Task: estimate the SevenNet-0 (machine-learned potential) result for CaLa3In4 (I4mm, No. 107) (remark: doubtful: it relaxed to a cell whose proportions differ from the given one's by over 8%).
Answer: formation enthalpy -0.53 eV per atom

Task: estimate the PBE result for PbAs2Sb2O9 (I4/mmm, No. 139) (remark: doubtful).
Answer: electronic DOS in a window of about ±0.4 eV centered on the Fermi energy 0.098 states/eV per atom

Q: What does PBEsol give for Ga4TeSeS2 (Amm2, No. 38)?
A: The formation enthalpy is -0.39 eV per atom.

Task: estimate the PBE+U result for W3MoO12 (P4).
Answer: calculated Eg^dir 0.699 eV

Q: What does SevenNet-0 (machine-learned potential) give for KNaTa2O6 (P4/mmm) (-2.4% biaxial strain in the (110) plane)?
A: The average volume per atom is 12.5 Å3/atom.

Q: What does PBE+D3(BJ) give for Cd5HgZn2Se8 (P3m1, No. 156) (remark: doubtful: it includes the strain energy of another functional's geometry)?
A: The formation enthalpy is -0.49 eV per atom.

Q: What does r2SCAN give for Cd4SeTe3 (Cm)?
A: The me* is 0.09 m_e.

Task: estimate the BLYP result for Cd2Sn2GeO8 (C2/m).
Answer: calculated Eg^dir 0.890 eV

Task: estimate the HSE06 result for LCO (LiCoO2) (P4/mmm, No. 123).
Answer: magnetic moment 1.00 μB per atom

Task: estimate the PBE result for GaAlAsSb (P3m1) (-0.5% biaxial strain in the (0001) plane).
Answer: strain-induced change in total energy 0.556 meV/atom and mean in-plane stress σ∥ (positive = tensile) -0.604 GPa

Task: estimate the vdW-DF2 result for Co2NiSi6 (I4/mmm, No. 139) (-0.8% (110) biaxial strain).
Answer: electronic DOS in a window of about ±0.2 eV centered on the Fermi energy 0.311 states/eV per atom, strain-induced change in total energy 0.894 meV/atom and mean in-plane stress σ∥ (positive = tensile) -1.247 GPa

Q: What does r2SCAN give for Li2PdBr4 (P4/mmm)?
A: The formation enthalpy is -1.15 eV per atom.

Q: What does PBEsol give for BiSb (F-43m)?
A: The electronic DOS in a window of about ±0.2 eV centered on the Fermi energy is 0.504 states/eV per atom and the average vF is 5.729 10⁵ m/s.

Task: estimate the revPBE result for CoAgNi (P3m1, No. 156) (remark: doubtful).
Answer: magnetic moment 0.00 μB per atom

Q: What does PBEsol give for cadmium thiogallate (CdGa2S4) (Fd-3m, No. 227) (fixed CdAl2S4 cell)?
A: The wavenumber of the lowest-lying optical phonon at the Brillouin zone centre (negative if imaginary) is 67.39 cm⁻¹, the mean high-frequency relative permittivity is 7.821, the n∞ (orientational average) is 2.797 and the optical birefringence (extraordinary minus ordinary) is 0.000.
Measurements on unstrained CdGa2S4 (I-4) find an electronic permittivity of 6.2 (along c, 300 K) and a refractive index of 2.3 (single crystal, at 500 nm, in the basal plane).

Task: estimate the TPSS result for InAu7O4 (C2/m) (+2% biaxial strain in the (100) plane) (remark: doubtful).
Answer: me* 0.37 m_e

Q: What does RPBE give for Fe2PtPd (Pmmm, No. 47)?
A: The magnetic moment is 1.71 μB per atom.

Q: What does PET-OMAD-S (machine-learned potential) give for In2Ga3AlP6 (Cm, No. 8) (3 GPa)?
A: The average volume per atom is 19.2 Å3/atom.

Task: estimate the LDA result for HgZn3S4 (P3m1, No. 156) (-0.75% (0001) biaxial strain).
Answer: harmonic mean of the directional hole effective masses 0.342 m_e

Q: What does PBE give for La3Co8B2Si4 (Fmmm, No. 69)?
A: The a-axis lattice constant is 5.280 Å, the unit-cell parameter b is 9.358 Å and the unit-cell parameter c is 19.43 Å.

Q: What does LDA give for Ta3Hf2N5 (Amm2, No. 38)?
A: The electronic DOS in a window of about ±0.2 eV centered on the Fermi energy is 0.444 states/eV per atom.

Task: estimate the PBE+D3(BJ) result for InGa3TeSe3 (P3m1, No. 156) (+1.5% biaxial strain parallel to (0001), zero out-of-plane strain).
Answer: calculated Eg^dir 0.188 eV

Q: What does r2SCAN+SOC give for Si2GeC (P63mc, No. 186) (+3% (0001) biaxial strain)?
A: The DOS(EF) is 0.129 states/eV per atom.

Q: What does PET-MAD-S 1.6 (machine-learned potential) give for Cd7Si (P4/mmm, No. 123) (+0.5% axial strain in the [001] direction)?
A: The strain-induced change in total energy is 0.087 meV/atom and the stress along the uniaxial loading direction (positive for tension) is 0.262 GPa.